Calculated properties

Within HSE06 on r2SCAN geometries, rhombohedral InGaZnO$_{4}$ (R3m) with Nb substituting for 25% of the Ga (3.1×10²¹ dopants per cm³) (crystalline, Ga and Zn in distinct layers, ordered neutral dopants, lattice constants fixed at pristine r2SCAN values, dopant site symmetry m, SOC neglected) (remark: not checked against measurements; another form is close in energy, and other methods may prefer it) is found to have a Nb-projected weight of the conduction-band edge of 2.9 % and a CB edge exchange splitting (minority spin minus majority spin) of 0.169 eV.

β-Ga2O3 (C2/m) with Nb on 8.33% of the Ga sites (3.2×10²¹ cm⁻³) (periodic array of neutral dopants, site beside 6 O, at the undoped r2SCAN lattice, site symmetry m, no spin-orbit coupling) was studied in HSE06 on r2SCAN geometries (remark: not checked against measurements), where its Nb-projected weight of the conduction-band edge equals 4.6 % and its CB edge exchange splitting (minority spin minus majority spin) equals -0.014 eV.

2H-MoTe2 (P63/mmc) with Nb on 12.5% of the Mo sites (1.6×10²¹ cm⁻³) (bulk layered crystal, periodic array of neutral dopants, at the undoped r2SCAN+rVV10 lattice, no spin-orbit coupling) was studied in HSE06 on r2SCAN+rVV10 geometries (remark: not checked against measurements), where its Nb-projected weight of the conduction-band edge equals 3.8 % and its CB edge exchange splitting (minority spin minus majority spin) equals 0.024 eV.

the 2H polytype of MoSe$_{2}$ (P63/mmc) with niobium replacing 12.5% of the molybdenum (2.0×10²¹ dopant atoms per cm³) (layered bulk crystal, periodic neutral dopants, pristine r2SCAN+rVV10 cell, no SOC) was studied in HSE06 on r2SCAN+rVV10 geometries (remark: not checked against measurements), where its Nb-projected weight of the conduction-band edge equals 2.2 % and its CB edge exchange splitting (minority spin minus majority spin) equals 0.021 eV.